First-principles data

## SrPd2Si in Pmmn
r²SCAN results
nearest-neighbour bond length d(Pd–Si): 2.49 Å
nearest-neighbour bond length d(Sr–Pd): 3.18 Å

## trigonal Sn₂Cd₂EuSr in #156
r²SCAN results
nearest-neighbour bond length d(Cd–Sn): 2.94 Å
nearest-neighbour bond length d(Eu–Cd): 3.27 Å
nearest-neighbour bond length d(Sr–Cd): 3.33 Å